DFT results

We ran transition-state theory on HSE06-D3(BJ)//r²SCAN+rVV10 on the reaction N-H* + HfCl4 → N-HfCl3* + HCl at a full inhibitor layer of aniline (bound by aniline + NH2* → C6H6N* + NH3; 3.8 per nm²), less one molecule per cell, on aminated monoclinic HfO<sub>2</sub>(001) surface with 3.8 NH<sub>2</sub> and 3.8 OH groups per nm² (all in bridging sites) (1.06 nm² slab cell, gas phase at 10 Pa) (remark: not checked against measurements; the slab has a lower form; with estimated vibrations) and found that its log₁₀ of the net reaction rate per surface site (s⁻¹) at 150 °C, side reactions ignored is -3.5, its log₁₀ of the net reaction rate per surface site (s⁻¹) at 250 °C, side reactions ignored is -0.3 and its log₁₀ of the net reaction rate per surface site (s⁻¹) at 350 °C, side reactions ignored is 1.8. When the reaction [C6H5N]H* + HfCp(NMe2)3 → [C6H5N]Hf(C5H5)(NMe2)2* + HNMe2 (HfCp(NMe2)3 = (cyclopentadienyl)tris(dimethylamido)hafnium) at a full inhibitor layer of aniline (bound by aniline → C6H6N* + ½ H2; 2.7 per nm²) on clean (110) surface of tungsten (1.48 nm² slab cell, gas phase at 10 Pa) is calculated with transition-state theory on r²SCAN+rVV10 (remark: not checked against measurements; with estimated vibrations), the log₁₀ of the net reaction rate per surface site (s⁻¹) at 150 °C, side reactions ignored is -14.8, the log₁₀ of the net reaction rate per surface site (s⁻¹) at 250 °C, side reactions ignored is -13.4 and the log₁₀ of the net reaction rate per surface site (s⁻¹) at 350 °C, side reactions ignored is -12.3. When the reaction [C6H6N]* + TiI4 → I* + [C6H6N]TiI3* at a full inhibitor layer of aniline (bound by aniline → C6H6N* + ½ H2; 4.5 per nm²) on clean (100) surface of TiN (1.78 nm² slab cell, gas phase at 10 Pa) is calculated with transition-state theory on rev-vdW-DF2//r²SCAN+rVV10 (remark: not checked against measurements; a higher saddle may lie on the way; a product has no bond to the surface, and might desorb; from a constrained structure, not a true saddle; other bonds change too; the product can fall back, so it assumes a further step that takes 1 s; with estimated vibrations), the log₁₀ of the net reaction rate per surface site (s⁻¹) at 250 °C, side reactions ignored is -21.2, the log₁₀ of the net reaction rate per surface site (s⁻¹) at 400 °C, side reactions ignored is -16.9 and the log₁₀ of the net reaction rate per surface site (s⁻¹) at 550 °C, side reactions ignored is -15.7. We ran transition-state theory on r²SCAN+rVV10 on the reaction O-H* + Ru(EtCp)(NC4H4) → O-Ru(EtCp)* + pyrrole (Ru(EtCp)(NC4H4) = (ethylcyclopentadienyl)(pyrrolyl)ruthenium) at a full inhibitor layer of (dimethylamino)trimethylsilane (bound by SiMe3(NMe2) + H* → SiC3H9* + C2H7N; 2.8 per nm²), less one molecule per cell, on a-SiO<sub>2</sub> (4.1 OH/nm²) (1.45 nm² slab cell, gas phase at 10 Pa) (remark: not checked against measurements; from a constrained structure, not a true saddle; one patch of a glass that a learned potential made; the slab has a lower form; the top may be a constrained point on the way into the layer; with estimated vibrations) and found that its log₁₀ of the net reaction rate per surface site (s⁻¹) at 150 °C, side reactions ignored is -9.2, its log₁₀ of the net reaction rate per surface site (s⁻¹) at 250 °C, side reactions ignored is -6.8 and its log₁₀ of the net reaction rate per surface site (s⁻¹) at 350 °C, side reactions ignored is -5.6. We ran transition-state theory on r²SCAN+rVV10 on the reaction [C6H6N]* + TiI4 → I* + [C6H6N]TiI3 at a full inhibitor layer of aniline (bound by aniline → C6H6N* + ½ H2; 5.4 per nm²) on clean (111) surface of copper (1.48 nm² slab cell, gas phase at 10 Pa) (remark: not checked against measurements; a lower path may exist; from a constrained structure, not a true saddle; the final products' energy is unknown; with estimated vibrations) and found that its log₁₀ of the net reaction rate per surface site (s⁻¹) at 250 °C, side reactions ignored is -60.1, its log₁₀ of the net reaction rate per surface site (s⁻¹) at 400 °C, side reactions ignored is -46.9 and its log₁₀ of the net reaction rate per surface site (s⁻¹) at 550 °C, side reactions ignored is -38.4. When the reaction Ru(EtCp)2 → C14H17Ru* + H* (by C-H scission; Ru(EtCp)2 = bis(ethylcyclopentadienyl)ruthenium) at a full inhibitor layer of phenylphosphonic acid (bound by PhPO3H2 → PC6H6O3* + ½ H2; 1.9 per nm²), less one molecule per cell, on bare Ru(0001) (1.57 nm² cell, gas at 10 Pa) is calculated with transition-state theory on r²SCAN+rVV10 (remark: not checked against measurements; with estimated vibrations), the log₁₀ of the net reaction rate per surface site (s⁻¹) at 150 °C, side reactions ignored is 4.2, the log₁₀ of the net reaction rate per surface site (s⁻¹) at 250 °C, side reactions ignored is 4.1 and the log₁₀ of the net reaction rate per surface site (s⁻¹) at 350 °C, side reactions ignored is 4.1.